With LAK on r2SCAN geometries, we obtain for a Ga atom (bonded to 5 O; 2.92 Å from the defect) at interstitial H (charge -1; as H on metal; nearest metals Zn at 1.7 Å, Ga at 1.8 Å, Zn at 2.2 Å, Ga at 2.9 Å and Ga at 3.1 Å) in amorphous InGaZnO4 of low density (5.53 g/cm³) (remark: such values missed their lab check; a learned potential made the glass; usually not the lowest form at this charge) a quadrupole coupling C_Q of ⁷¹Ga of 23.9 MHz.